Computed values

DFT-r2SCAN predicts that the (0001) bismuth surface [P6_3/mmc] (thickness t = 10.4 Å) (remark: doubtful) has a density of states within about 0.2 eV of the Fermi level of 0.368 states/eV per atom.
DFT-PBEsol gives Pb4SnTe5 [I4/mmm] (remark: without LO-TO splitting) a highest zone-center phonon of 112 cm⁻¹.
AM05 gives Sc4As3Se [Pm-3m] (remark: doubtful: it includes the strain energy of another functional's geometry) a formation energy of -1.54 eV per atom.
DFT-HSE06 predicts that the point defect Hf_Ti in MoTiSi [P31m] (1 in every 9 substituted) has a density of states within about 0.4 eV of the Fermi level of 0.567 states/eV per atom.
rVV10 predicts that the point defect Ge_Sn in Sn2TaHfS8 [C2/m] (1 in every 4 substituted) has a substitution energy of 0.55 eV.
DFT-r2SCAN predicts that the (0 1 0) Pd5Mo surface [Cmmm] (thickness t = 11.6 Å) has a density of states within about 0.2 eV of the Fermi level of 0.850 states/eV per atom.
HSEsol+SOC predicts that Au2Nb [P6/mmm] has a density of states within about 0.2 eV of the Fermi level of 0.232 states/eV per atom and a mean Fermi velocity of 7.729 10⁵ m/s.
r2SCAN+SOC gives the point defect V_Au[0] in In4CuAu [P4/mmm] (24-atom host supercell, chemical potentials taken from the elemental phases) a formation energy of 1.35 eV.
MACE-MPA-0 (machine-learned potential) gives SnHgTl2Te4 [I-42m] a formation energy of -0.27 eV per atom.
DFT-r2SCAN predicts that the (0 1 0) Ga2Ca3Ge2 surface [Immm] (thickness t = 11.1 Å) has a mean distance to the nearest neighbour of 2.732 Å, a distance between the film's outermost nuclei of 9.416 Å and a shortest distance between two atoms of 2.376 Å.
DFT-r2SCAN gives a (11-20) film of RuB (about 7 Å thick, with Os for the outermost Ru) a work function of 4.82 eV.
DFT (LDA) predicts that Al2Au3 [R-3m] (remark: doubtful: it includes the strain energy of another functional's geometry) has a formation energy of -0.28 eV per atom.
DFT-HSE06 predicts that SnHgCu2Se2Te2 [C2] has a density of states within about 0.4 eV of the Fermi level of 0.026 states/eV per atom.
DFT-r2SCAN gives the (0 0 1) Ba7Sb4O surface [C2/m] (thickness t = 9.7 Å) a surface energy of 0.40 J/m².
DFT-HSE06 gives the (0 1 0) CuGeNO surface [Pmc2_1] (thickness t = 13.5 Å) a computed smallest direct gap of 2.773 eV.
DFT-PBEsol predicts that cubic perovskite strontium ferrate(IV) [Pm-3m] (remark: doubtful) has a density of states within about 0.4 eV of the Fermi level of 0.260 states/eV per atom and a spin polarisation near the Fermi level of -33.35 %.